Calculated properties

Calculations on an O atom (bonded to 1 In, 1 Ga and 2 Zn; 3.74 Å from the defect) at an O vacancy (charge 0; the missing O was bonded to 1 In and 2 Zn; nearest metals Zn at 1.6 Å, In at 1.6 Å, Zn at 1.9 Å, Ga at 3.4 Å and Ga at 3.6 Å) in amorphous phase of In-Ga-Zn-O with 1:2:1 cation stoichiometry with LAK on r²SCAN geometries (remark: such values missed their lab check; a learned potential made the glass) yield a C_Q (e²qQ/h) of ¹⁷O of 1.01 MHz. With harmonic transition-state theory on RPBE//rev-vdW-DF2, we obtain for dissociation of adsorbed SiH$_{2}$I$_{2}$ into SiHI$_{2}$* and H* on Si-terminated MoSi$_{2}$(112) (tetragonal phase) bearing 2.4 (CH$_{3}$)$_{3}$CN per nm² (periodic surface cell of 1.65 square nanometres) (remark: the barrier may be too low, as DFT didn't follow the whole path; the reactant is unbound in this method, so this means little) a log10 of the forward rate constant in s⁻¹ at 200 °C of 4.3, a log10 of the forward rate constant in s⁻¹ at 300 °C of 5.8 and a log10 of the forward rate constant in s⁻¹ at 400 °C of 6.9. With rev-vdW-DF2//r²SCAN+rVV10, we obtain for the removal of one surface atom as SrBr2(g) on TiO$_{2}$-terminated (001) face of tetragonal SrTiO$_{3}$, bare to begin with, after each of 5.0 O per nm² is replaced by 2 Br (in-plane supercell area: 1.21 nm2) (remark: not checked against measurements; a rebuilt layer, which a real surface needn't reach; an upper bound) a removal energy of the most easily removed site found, with surface species providing any ligands of 2.43 eV. With HSE06, we obtain for the niobium-indium pair (NbHf–InHf) in m-hafnium oxide (charge +1, spin 1/2, about C1 symmetry, nucleus: Hf with 7 O at 2.04 to 2.23 Å, 2.23 Å from the atom with the most spin) (remark: the isotropic part lacks core polarization) a ¹⁷⁷Hf HFC principal value A$_{ii}$ (lowest in magnitude) of -13.3 MHz, a ¹⁷⁷Hf HFC principal value A$_{ii}$ (second largest in magnitude) of -14.2 MHz and a ¹⁷⁷Hf HFC principal value A$_{ii}$ (greatest in magnitude) of -15.9 MHz. With PBEsol ΔSCF on r²SCAN geometries, we obtain for an iridium dopant on a titanium site (IrTi) in rutile titanium dioxide (charge -1, atom: O with 2 Ti at 1.93 Å and 1 Ir at 2.00 Å, 2.0 Å from the defect) (remark: such values missed their lab check) an O 1s core-level shift relative to the perfect crystal of 0.42 eV. Calculations on CH$_{3}$C(CH$_{2}$)OH adsorbed on the Al-terminated NiAl(100) surface with detailed balance with unit sticking on RPBE//rev-vdW-DF2 (remark: the same calculation in rev-vdW-DF2 missed its lab check on binding energies) yield a lg(k$_{des}$/s⁻¹) at T = 200 °C of 4.4, a lg(k$_{des}$/s⁻¹) at T = 300 °C of 6.8 and a lg(k$_{des}$/s⁻¹) at T = 400 °C of 8.4. Calculations on the etch step (*N)3Si(OH) + H2O(g) → (*N)2Si(OH)2 + *NH (H2O breaking the Si-N back bond, with a neighbouring group of the surface as the proton's relay) on amorphous Si$_{3}$N$_{4}$ with NH$_{2}$ and NH surface densities of 4.3 and 4.3 nm⁻² (reacting Si: initial d(Si-O) = 1.65 Å, d(Si-N) = 1.73, 1.78, 1.79 Å, 1.73 Å bond broken, 1.16 nm² supercell) with transition-state theory on r²SCAN+rVV10 (remark: this method missed its lab check on barriers; a lower path may exist; its edge-sharing tetrahedra may be unusually reactive; one patch of a glass that a learned potential made; one site of one small amorphous model; the surface is metastable, as it has a lower form) yield a log10 of the forward rate per vacant site (s⁻¹) from the gas at a reactant partial pressure of 1 Torr and 250 °C of -11.3, a log10 of the forward rate per vacant site (s⁻¹) from the gas at a reactant partial pressure of 1 Torr and 600 °C of -6.5, a log10 k (k in s⁻¹, reaction from the adsorbed state, 25 °C) of -22.1, a log10 k (k in s⁻¹, reaction from the adsorbed state, 250 °C) of -7.5 and a log10 k (k in s⁻¹, reaction from the adsorbed state, 600 °C) of 0.2. Calculations on a molybdenum dopant on a titanium site (MoTi) in TiSi$_{2}$ (titanium disilicide) [Cmcm, orthorhombic] (chemical potentials bounded by the elemental phases or spontaneous vacancy formation, competing compounds not considered) with optB86b-vdW on r²SCAN geometries (remark: not checked against measurements) yield a Mo impurity formation energy in the Ti-rich limit, referenced to bulk Mo of 1.31 eV and a Mo impurity formation energy in the Si-rich limit, referenced to bulk Mo of -0.38 eV. With PBEsol, we obtain for antipolar o-ZrO$_{2}$ (Pbca) with 6.25% Ba cation substitution compensated by 3.12% vacancies on the O sublattice (film constrained in plane to the (001) net of the polar phase, biaxially strained by -2%, own lowest-energy orientation, alloy modeled by one Zr$_{30}$Ba$_{2}$O$_{62}$ SQS) (remark: not checked against measurements) a total energy difference with respect to the Pca2_1 ferroelectric film of -45.8 meV per formula unit. Calculations on amorphous indium gallium magnesium oxide (In:Ga:Mg = 1:1:1 in atomic ratio) with interstitial hydrogen (S2 (154-atom structural model)) with r2SCAN (remark: a learned potential made the glass; not checked against measurements) yield a ⟨E⟩ over all O sites minus E of the most stable configuration found, charge state +1 of 0.77 eV and a SD of the energy over all O sites, q = +1 of 0.38 eV. Calculations on the reaction Hf(OH)3* + F* + H2O(g) → Hf(OH)4* + HF(g) at a top Hf atom (originally bonded to 6 F; already out on the surface, 6.3 Å from its lattice site) on fluorinated monoclinic HfO2(-111), with 18.3 F per nm² (in a rebuilt form of the surface, 1.31 nm² cell) with r²SCAN+rVV10 (remark: not checked against measurements; a state is an ion pair, not a neutral adsorbed molecule; a state may be metastable; includes a rearrangement of the surface; the surface has many rebuilt forms, and lower ones may exist; the surface is metastable, as it has a lower form) yield a reaction energy of the ligand's uptake of 0.20 eV. Calculations on monoclinic P21/c HfO$_{2}$ with 3.12% cation-site Be doping and 1.56% of O sites vacant for charge compensation (film constrained in plane to the (001) net of the polar phase, biaxially strained by 0%, own lowest-energy orientation, alloy modeled by one Hf$_{31}$BeO$_{63}$ SQS) with HSE06 on r²SCAN+rVV10 geometries (remark: not checked against measurements) yield a total energy difference with respect to the Pca2_1 ferroelectric film of -63.7 meV per formula unit.